Simulation summary

With PBEsol, we obtain for Fe substituting for Ru (site 1 of 2) in Ru4RhAl5 [P4/mmm] (1 in 16) a density of states within about 0.4 eV of the Fermi level of 0.644 states/eV per atom, a spin polarisation near the Fermi level of -8.89 %, a net spin moment of the cell of 1.437 μB and a largest spin moment on one atom of 1.376 μB.

With PET-MAD-S 1.6 (machine-learned potential), we obtain for Sr2Au2Sb [P4/mbm, #127] a shear modulus (Hill average) of 15.64 GPa, a Young's modulus (Hill average) of 42.19 GPa, an elastic constant C11 of 62.35 GPa, an elastic constant C12 of 40.34 GPa, an elastic constant C13 of 39.42 GPa and an elastic constant C33 of 55.61 GPa.